DFT results

K2CdGeSe2S2 (C2)
functional: HSE06 hybrid DFT
energy of mixing ΔE_mix (reference states: K2CdGeSe4 and K2CdGeS4, both in space group I-42m): 4.421 meV atom⁻¹